DFT results

A pair made of a substitutional Be impurity and a substitutional Mg impurity in diamond (carbon) (charge 0, spin 1, about C3v symmetry, nucleus: C with 4 C at 1.54 to 1.55 Å, 2.52 Å from the atom with the most spin, mean of 3 alike) was studied in PBEsol on HSE06 geometries, where its isotropic ¹³C hyperfine coupling a equals 2.38 MHz, its axial ¹³C hyperfine coupling b (A∥ = a + 2b) equals -0.58 MHz and its net spin on the atom (in its Voronoi cell) equals 0.010 electrons.